Formula  System  Functional  Remark  Result
O₂ dissociation (O₂* → 2 O*) on Ru(0001) with 1.9 preadsorbed Cp ligands per nm²  1.59 nm² cell  harmonic transition-state theory on r2SCAN+rVV10//rev-vdW-DF2  the same calculation in rev-vdW-DF2 missed its lab check on clean surfaces' barriers; an adsorbed state may be short-lived; the saddle is mainly another motion than the bond's breaking  log10 of the forward rate constant in s⁻¹ at 200 °C 10.3; log10 of the forward rate constant in s⁻¹ at 300 °C 10.7; log10 of the forward rate constant in s⁻¹ at 400 °C 11.0
surface step CH₃CH* + O* → CH₃C* + OH* on the (211) face of iridium  -  harmonic transition-state theory on RPBE//rev-vdW-DF2  -  log10 of the forward reaction rate per site in s⁻¹ at unit coverages and 200 °C -8.6; log10 of the forward reaction rate per site in s⁻¹ at unit coverages and 300 °C -4.9; log10 of the forward reaction rate per site in s⁻¹ at unit coverages and 400 °C -2.3; log10(k_rev/s⁻¹) at 300 °C, per site at unit coverages -6.1
reaction Rh(CH3C(O)CHC(CH2)O)(cod)* → Rh(cod)* + CH3C(O)CHC(CH2)O* on Rh(111)  cod: 1,5-cyclooctadiene  harmonic transition-state theory on optB88-vdW//rev-vdW-DF2  the same calculation in rev-vdW-DF2 missed its lab check on barriers  log10 of the forward rate constant in s⁻¹ at 200 °C 11.2; log10 of the forward rate constant in s⁻¹ at 300 °C 11.8; log10 of the forward rate constant in s⁻¹ at 400 °C 12.2; log10(k_rev/s⁻¹) at 300 °C, per site at unit coverages 10.1
reaction MoH2Cp2* → MoHCp2* + H* on Mo(110) precovered with 11.4 NH per nm²  1.75 nm² cell  harmonic transition-state theory on r2SCAN+rVV10//rev-vdW-DF2  the same calculation in rev-vdW-DF2 missed its lab check on clean surfaces' barriers; it may split as it lands; may be too fast, as any rise to the separated fragments isn't counted  log10 of the forward rate constant in s⁻¹ at 200 °C -5.3; log10 of the forward rate constant in s⁻¹ at 300 °C -2.2; log10 of the forward rate constant in s⁻¹ at 400 °C 0.1
Mo(OH)Cl* → Mo(OH)* + Cl* on the Mo/N-terminated β-Mo₂N(001) surface  -  harmonic transition-state theory on RPBE//rev-vdW-DF2  -  log10 of the forward rate constant in s⁻¹ at 200 °C 7.7; log10 of the forward rate constant in s⁻¹ at 300 °C 8.8; log10 of the forward rate constant in s⁻¹ at 400 °C 9.6; log10(k_rev/s⁻¹) at 300 °C, per site at unit coverages 9.8
the reaction H2O* → OH* + H* on Si-terminated hexagonal MoSi2(10-11)  -  harmonic transition-state theory on optB88-vdW//rev-vdW-DF2  the same calculation in rev-vdW-DF2 missed its lab check on barriers  log10 of the forward rate constant in s⁻¹ at 200 °C 9.8; log10 of the forward rate constant in s⁻¹ at 300 °C 10.2; log10 of the forward rate constant in s⁻¹ at 400 °C 10.5; log10(k_rev/s⁻¹) at 300 °C, per site at unit coverages -0.9; base-10 logarithm of the reactive sticking coefficient at 300 °C -2.5
CH₂NH(ads) → CHNH(ads) + H(ads) on Si-terminated C54-phase TiSi₂(111)  -  harmonic transition-state theory on optB88-vdW//rev-vdW-DF2  the same calculation in rev-vdW-DF2 missed its lab check on barriers  log10 of the forward rate constant in s⁻¹ at 200 °C 5.4; log10 of the forward rate constant in s⁻¹ at 300 °C 6.7; log10 of the forward rate constant in s⁻¹ at 400 °C 7.7; log10(k_rev/s⁻¹) at 300 °C, per site at unit coverages 6.8; base-10 logarithm of the reactive sticking coefficient at 300 °C 0.0
the reaction Ru(CH3)F4* → RuF4* + CH3* on Al-terminated RuAl(100)  -  harmonic transition-state theory on r2SCAN+rVV10//rev-vdW-DF2  the same calculation in rev-vdW-DF2 missed its lab check on barriers; further bonds break past the saddle  log10 of the forward rate constant in s⁻¹ at 200 °C -14.9; log10 of the forward rate constant in s⁻¹ at 300 °C -10.1; log10 of the forward rate constant in s⁻¹ at 400 °C -6.7; log10(k_rev/s⁻¹) at 300 °C, per site at unit coverages -12.6
reaction Al(acac)* → Al* + acac* on Al-terminated θ-CuAl2(001) precovered with 10.9 O per nm²  1.46 nm² cell, acac: acetylacetonate  harmonic transition-state theory on rev-vdW-DF2  this method missed its lab check on clean surfaces' barriers; the surface itself rearranges; the layer rearranges into a lower form than its reference; the layer has a lower arrangement that the search missed; the saddle has no imaginary mode on a rigid slab; counts from the reactant's rearranged layer; the top may be too high, as its layer is in a higher form than the reactant's; may include a further rebuilding of the surface; the barrier may be too low, as DFT didn't follow the whole path  log10 of the forward rate constant in s⁻¹ at 200 °C -10.1; log10 of the forward rate constant in s⁻¹ at 300 °C -6.1; log10 of the forward rate constant in s⁻¹ at 400 °C -3.3
the reaction cyclo[CH(SiCl)CHCHCHCH]* → cyclo[CH(Si)CHCHCHCH]* + Cl* on Si-terminated IrSi(011) (axes b < a < c)  -  harmonic transition-state theory on r2SCAN+rVV10//rev-vdW-DF2  the same calculation in rev-vdW-DF2 missed its lab check on barriers; the saddle is mainly another motion than the bond's breaking  log10 of the forward rate constant in s⁻¹ at 200 °C 4.8; log10 of the forward rate constant in s⁻¹ at 300 °C 6.4; log10 of the forward rate constant in s⁻¹ at 400 °C 7.5; log10(k_rev/s⁻¹) at 300 °C, per site at unit coverages 8.0